Computed values

- tetragonal HfPdCu(110) surface (#123), 7.1 Å film: r2SCAN+SOC electronic DOS in a window of about ±0.2 eV centered on the Fermi energy 0.608 states/eV per atom